Simulation summary

Q: What does AM05 give for a nanosheet of orthorhombic zirconium tetrafluoride (Ccce, #68) (2L)?
A: The ionization potential is 9.75 eV.

Q: What does PBEsol give for a neutral vacant S site (site 2 of 3) in monoclinic BaSbGaS$_{4}$ (P2$_{1}$/m, #11) (28 atoms/cell)?
A: The avg. 1NN radial relaxation around the defect (+ outward, − inward) is -0.249 Å and the largest displacement of a host atom is 0.424 Å.

Task: estimate the vdW-DF3-opt2 result for neutral antisite Ge on the Te sublattice in hexagonal Sc$_{10}$Ge$_{3}$Te$_{3}$ (P$\bar{6}$2m, #189) (32 atoms/cell).
Answer: average DOS within approximately ±0.4 eV of the Fermi level 0.827 states/eV per atom

Task: estimate the OFR2 result for monoclinic ThZrTiO$_{6}$ (Cm, #8).
Answer: computed largest spacing between adjacent energy levels near the Fermi level 3.454 eV and computed energy of the lowest unoccupied state relative to the highest occupied state 3.454 eV